thermal ALD of rhodium on Rh(100) with [RhCl(CO)₂]2 as the precursor and N₂H₄ as the co-reactant, doses: 10 Pa for 2 s then 100 Pa for 10 s, with 5 s purges; a mean-field microkinetic model on optB88-vdW//rev-vdW-DF2 (worse than guessing on published processes) (remark: this model missed its lab check; depends on steps whose barriers are unknown; the model has no sink for the precursor's carbon, so any that stays limits growth; no sign that the precursor is stable); maximum deposition temperature within the ALD window, scanned from 50 to 400 °C: 200 °C